First-principles data

hexagonal La5Bi3 (space group P6_3/mcm, #193) by r2SCAN+D4 -> density of states within about 0.4 eV of the Fermi level 0.916 states/eV per atom
Pt3Al (space group P4/mbm), Ni substituting for Pt (site 1 of 3), 1 in 24 by LAK -> density of states within about 0.4 eV of the Fermi level 0.520 states/eV per atom
WTaSe4, free-standing 2D crystal by GGA-PBEsol (remark: doubtful) -> density of states within about 0.4 eV of the Fermi level 0.493 states/eV per atom
WMoTe4, As substituting for Te (site 4 of 4) in a sheet, 12.5% As by GGA-PBE -> density of states within about 0.4 eV of the Fermi level 0.332 states/eV per atom
tetragonal Fe3Co5Pt2 (space group P4/mmm, #123) by r²SCAN -> density of states within about 0.4 eV of the Fermi level 0.529 states/eV per atom, spin polarisation near the Fermi level -51.50 %, largest spin moment on one atom 3.066 μB
monoclinic TiIrSi2 (space group P2_1/m, #11), neutral antisite Ti on the Ir sublattice (Ti_Ir), simulation box of 32 atoms by LAK -> density of states within about 0.4 eV of the Fermi level 0.475 states/eV per atom
orthorhombic Ir5Co3Al8 (space group Amm2, #38), Pd atom occupying an Ir lattice site (Pd_Ir) (site 2 of 5), dopant: Pd, 10% by DFT-LDA -> density of states within about 0.4 eV of the Fermi level 0.332 states/eV per atom, spin polarisation near the Fermi level 0.65 %, net spin moment of the cell 0.136 μB, largest spin moment on one atom 0.034 μB
ZrGeSi (space group F222), (110) surface, 4.4 Å film by DFT-LDA -> density of states within about 0.4 eV of the Fermi level 0.615 states/eV per atom
Ru7Rh3 (space group P-6m2), Pt substituting for Rh (next to 12 Rh), 11.1% Pt by GGA-PBEsol -> density of states within about 0.4 eV of the Fermi level 0.991 states/eV per atom
Ni by GGA-PBE -> density of states within about 0.4 eV of the Fermi level 1.491 states/eV per atom, spin polarisation near the Fermi level -65.65 %, largest spin moment on one atom 0.669 μB [measured: ordered moment = 0.6 μB (fcc, for Ni, 0 K, neutron diffraction)]
alpha-TiCl3 (space group R-3, #148), Cd atom occupying a Ti lattice site (Cd_Ti), dopant: Cd, 25% by DFT-LDA (remark: doubtful) -> density of states within about 0.4 eV of the Fermi level 0.528 states/eV per atom, spin polarisation near the Fermi level 69.75 %
NbMoSi3C5 (space group Cm) by vdW-DF-cx -> density of states within about 0.4 eV of the Fermi level 0.497 states/eV per atom
trigonal GaAl3N3P (space group P3m1, #156), neutral N vacancy (V_N) (next to 1 Al and 3 Ga), simulation box of 32 atoms by GGA-PBE -> density of states within about 0.4 eV of the Fermi level 0.117 states/eV per atom
TaW3C4 (space group Pm-3m) by GGA-PBEsol -> density of states within about 0.4 eV of the Fermi level 0.450 states/eV per atom, shear modulus (Hill average) 170.8 GPa, Young's modulus (Hill average) 445.8 GPa, highest zone-centre vibration of the computed cell 633.9 cm⁻¹
Li3Pb (space group Fm-3m) by r²SCAN -> density of states within about 0.4 eV of the Fermi level 0.296 states/eV per atom
RuB2 (space group Pmmn), neutral B vacancy, 24-atom cell by LAK -> density of states within about 0.4 eV of the Fermi level 0.195 states/eV per atom